DFT results

1. FeMoTeO₆ [P2₁2₁2]: r2SCAN+U theoretical minimum direct energy gap 1.77 eV
2. LiCaCo(OH)₆ [P1]: r2SCAN+rVV10 theoretical minimum direct energy gap 2.65 eV
3. BeGaReO₆ [P2₁]: DFT-r2SCAN theoretical minimum direct energy gap 3.88 eV
4. Mg₂CdZn₂S₅ [I4̄m2]: r2SCANh theoretical minimum direct energy gap 3.44 eV, density 3.44 g/cc, decomposition energy ΔEd (compound minus competing phases) 26 meV atom⁻¹
5. CsCrF₃ [C2/c]: r2SCAN+U+rVV10 theoretical minimum direct energy gap 2.79 eV
6. La₃CuO₅Cl [P4/nmm]: r2SCAN+rVV10 theoretical minimum direct energy gap 0.72 eV
7. Rb₂AuScCl₆ [Fm3̄m]: DFT-HSE06 theoretical minimum direct energy gap 3.88 eV
8. Na4Be3Si3As2 [Pmm2]: DFT-HSE06 theoretical minimum direct energy gap 0.72 eV
9. LaRhS₃ [Pnma]: DFT-HSE06 theoretical minimum direct energy gap 1.24 eV, density 5.81 g/cc
10. ZnAlAsTe [Pmn2₁]: r2SCANh theoretical minimum direct energy gap 2.35 eV, decomposition energy ΔEd (compound minus competing phases) 36 meV atom⁻¹
11. Cs₂TlSbI₆ [C2/m]: DFT-HSE06 theoretical minimum direct energy gap 1.56 eV
12. LiYSiO₄ [Pnma]: DFT-HSE06 theoretical minimum direct energy gap 6.68 eV